Crystal; Symmetry; System; Theory; EA [eV]
GeO4Ra2(001); I4/mmm; film thickness 13.3 Å; r2SCAN+D3(BJ); 0.58